First-principles data

We ran SOGGA11 on a substitutional As impurity at the Ge site (5-fold site) in orthorhombic URh2Ge2 [Cmme] (substituted fraction x = 1/12) (remark: not the ground state) and found that its density of states within about 0.4 eV of the Fermi level is 1.616 states/eV per atom, its spin polarisation near the Fermi level is 58.74 %, its net spin moment of the cell is 9.356 μB and its largest spin moment on one atom is 1.683 μB.
When the (100) face of tetragonal BaPd2InAl [P4/nmm] (4.6 Å thick) is calculated with r²SCAN, the work function is 2.2 eV.
We ran r2SCAN+D3(BJ) on neutral interstitial Sb in monoclinic ordered GaAs0.25Sb0.75 [Cm] (32-atom cell, μi = μi(pure element)) (remark: doubtful: it includes the strain energy of another functional's geometry) and found that its defect formation energy is 3.4 eV.
When a (11-20)-oriented slab of Sc2SnN (thickness ≈ 10 Å, indices referred to the ordered cell, Y substituted for the outermost Sc) is calculated with vdW-DF3-opt2, the work function is 3.1 eV.
When a neutral S vacancy defect in a sheet of manganese disulfide (MnS2) (36 atoms per supercell) is calculated with r²SCAN, the height between the outermost atoms is 2.736 Å, the mean outward shift of the defect site's first shell of neighbours is 0.187 Å and the largest shift of a host atom is 0.199 Å.
We ran GGA-PBEsol on the (010) face of monoclinic Sr2Bi2O2S3 [C2/m] (4.0 Å thick) and found that its calculated band gap is 2.7 eV.
When rhombohedral Mg2HgZnS4 [R3m] is calculated with HISS, the bulk modulus is 66 GPa.
When triclinic Cu2CdSiSe2Te2 [P1] is calculated with GGA-PBEsol, the volume is 25 Å³/atom.
We ran AM05 on Ni5Co3Cu3 [Cm] and found that its density of states within about 0.4 eV of the Fermi level is 1.195 states/eV per atom, its spin polarisation near the Fermi level is -65.26 % and its largest spin moment on one atom is 1.658 μB.
When cubic HfMn4Al [F-43m] is calculated with PBEsol+DMFT, the largest lasting moment of a d shell in the paramagnet is 0.794 μB and the largest instantaneous moment of a d shell is 2.167 μB.
When a neutral P vacancy in RbNa2Cu3P2 [R-3m] (32-atom cell, from the pure elements) is calculated with r²SCAN, the defect formation energy is 3.4 eV.
We ran GGA-PBEsol on a substitutional In impurity at the Hg site (site 5 of 5) in monoclinic Hg5Zn2Se2Te5 [Cm] (substituted fraction x = 1/15) (remark: doubtful) and found that its substitution energy is 0.0 eV.
We ran optB88-vdW on the (010) face of orthorhombic sodium nickelate (NaNiO2) [Pmmn] (4.5 Å thick) and found that its work function is 4.0 eV.
When a 2D form of monoclinic Hf2SnSSe5 [Cm] (1-layer) is calculated with r2SCAN+D3(BJ), the ionization energy is 6.2 eV.
We ran r2SCAN+rVV10 on the (10-10) face of hexagonal WCoGe [P-62m] (20.7 Å thick) (remark: doubtful: it includes the strain energy of another functional's geometry) and found that its surface energy is 2.7 J/m2.
We ran r²SCAN on a substitutional Pb impurity at the Al site (site 1 of 3) in tetragonal Ag4Al3 [I4mm] (substituted fraction x = 1/15) and found that its density of states within about 0.4 eV of the Fermi level is 0.324 states/eV per atom.
We ran r²SCAN on a neutral Cu vacancy defect (site 2 of 2) in orthorhombic Cu3SbSe4 [Pmn2_1] (32 atoms per supercell) and found that its density of states within about 0.4 eV of the Fermi level is 0.338 states/eV per atom.
When the (010) face of monoclinic TlInTiF6 [Cm] (9.1 Å thick) is calculated with GGA-PBEsol, the ionization energy is 6.7 eV.
When Br substituting for Cl in KClF2 [R-3m] (1 in 8) is calculated with r2SCAN+D3(BJ)-ATM, the substitution energy is -0.5 eV.
When tetragonal YFe4Sn6 [I-42m] is calculated with HSE (remark: doubtful: it includes the strain energy of another functional's geometry), the energy of formation is 0.0 eV/atom.
We ran r²SCAN on a substitutional Pt impurity at the Pd site (next to 4 Au, 4 In and 3 Pd) in rhombohedral Pd3Au2In2Sn [R3m] (16.7% Pt-doped) and found that its lattice constant a is 4.426 Å and its mean distance from the doped site to its 11 nearest neighbours is 2.841 Å.
We ran r²SCAN on the (101) face of tetragonal CoPt5 [P4/mmm] (10.6 Å thick) and found that its net moment is 0.6 μB/atom.
When monoclinic ordered Hf0.875Ti0.125C [C2/m] is calculated with MS-B86bl, the density of states within about 0.4 eV of the Fermi level is 0.140 states/eV per atom.
We ran r2SCAN+SOC on the (100) surface of Ag2ZnIn [I4/mmm] (6.2 Å film) and found that its work function is 4.3 eV.